Simulation summary

| formula | symmetry | system | method | remark | result |
|---|---|---|---|---|---|
| hydroxyl-covered hexagonal La2O3(0001) bearing 10.0 OH groups per square nanometer | - | surface O atom (bonded to 3 La, and to Zr of the adsorbate; 0.9 Å below the adsorbate-free surface's top heavy atom) beside the adsorbed product of the step O-H* + ZrCl4 → O-ZrCl3* + HCl, 0.83 nm⁻² coverage | r2SCAN on r2SCAN+rVV10 geometries | one of several forms of this termination; the surface is metastable, as it has a lower form; the product may have lower forms; a little less sure, as it converged slowly | O Bader charge (core-hole state, incl. hole charge) -0.81 e |
| bare amorphous Al2O3 | - | surface O atom (bonded to 2 Al, and to Zr of the adsorbate; 0.2 Å above the adsorbate-free surface's top heavy atom; one of 2 alike) beside reacted ZrCl4 (split into Cl3Zr (on Al and O) and Cl (on Al)), coverage 0.90 per nm² | r2SCAN on r2SCAN+rVV10 geometries | one small patch, and a learned potential made the glass; other products may be lower | Bader charge on O in the ground state -1.53 e; O Bader charge (core-hole state, incl. hole charge) -0.89 e; range of initial-state O 1s core-level shifts among like atoms (max − min) 0.17 eV |
| SiO2(101) (α-cristobalite, single SiOH: 4.9 nm⁻²) | - | O atom (in C10H10O3Y; bonded to O and C; one of 2 alike) of the adsorbed product of the step O-Y(C5H5)2* + O3 → O-Y(C5H5)(C5H5O3)* (earlier: YCp3 binds at O-H and loses Cp as CpH), 0.61 nm⁻² coverage | r2SCAN on r2SCAN+rVV10 geometries | the product may have lower forms | Bader charge on O in the ground state -0.51 e; range of initial-state O 1s core-level shifts among like atoms (max − min) 0.13 eV |
| monoclinic HfO2 with a fluorinated (001) face carrying bridging fluorine at an areal density of 7.6 nm⁻² | - | O atom (in C6H15O3Si; bonded to C and Si; one of 2 alike) of reacted Si(OEt)4 (split into C6H15O3Si (on Hf and O) and C2H5O (on Hf)), 0.95 nm⁻² coverage | r2SCAN on r2SCAN+rVV10 geometries | one of several forms of this termination; the surface is metastable, as it has a lower form; other products may be lower | Bader charge on O in the ground state -1.40 e; O Bader charge (core-hole state, incl. hole charge) -0.78 e; increase in the adsorbate's Bader electron population with the core hole (an overestimate of the charge transfer) 0.13; range of initial-state O 1s core-level shifts among like atoms (max − min) 0.10 eV |
| monoclinic zirconium(IV) oxide | P21/c, No. 14 | defect pair of an Y substitutional on Zr and a F interstitial defect (Y_Zr–F_i), charge -2, atom: O with 2 Zr at 2.01 to 2.11 Å, 1 Y at 2.27 Å, 1 F at 2.35 Å and 1 O at 2.44 Å, 2.3 Å from the defect | r2SCAN | - | ground-state Bader charge of O -1.29 e; change in O Bader charge relative to the perfect crystal 0.01 e |
| β-gallium sesquioxide | C2/m, No. 12 | defect pair of a Li substitutional on Ga and a S substitutional on O (Li_Ga–S_O), charge +2, on the Ga site with 6 O at 1.94 to 2.07 Å and the O site with 4 Ga at 1.87 to 2.07 Å, atom: O with 1 S at 1.60 Å and 1 Ga at 1.92 Å, 1.6 Å from the defect | r2SCAN | - | ground-state Bader charge of O -1.27 e; change in O Bader charge relative to the perfect crystal 0.03 e |
| HfZrO4 (hafnium zirconate) | Pc, No. 7 | defect pair of a C substitutional on O and an Y substitutional on Zr (C_O–Y_Zr), polar orthorhombic phase, alternating Hf/Zr (001) layers, charge state -1, O site coordinated by 2 Hf (2.13–2.25 Å) and 2 Zr (2.13–2.26 Å) | r2SCAN | - | QTAIM charge of a single O atom 2.3 Å away from the defect centre -1.34 e; QTAIM charge of a single O atom 2.4 Å away from the defect centre -1.34 e; QTAIM charge of a single Hf atom 2.6 Å away from the defect centre 2.49 e; QTAIM charge of a single Zr atom 2.6 Å away from the defect centre 2.50 e; QTAIM charge of a single O atom 2.6 Å away from the defect centre -1.33 e; QTAIM charge of a single O atom 2.7 Å away from the defect centre -1.19 e |
| Si0.5Ge0.5(100) with every Si–Ge dimer saturated by OH (on Si) and H (on Ge), adjacent dimers in a row oppositely oriented | - | O atom (in O3Ru; bonded to Ru, and to 2 Si of the surface) of reacted RuO4 (split into O2Ru (on Ge and Si), O (on Si) and O (on Ge and Si)), 0.82 nm⁻² coverage | r2SCAN on r2SCAN+rVV10 geometries | one random arrangement of the alloy; other products may be lower | Bader charge on O in the ground state -1.58 e; O Bader charge (core-hole state, incl. hole charge) -0.98 e; increase in the adsorbate's Bader electron population with the core hole (an overestimate of the charge transfer) 0.34 |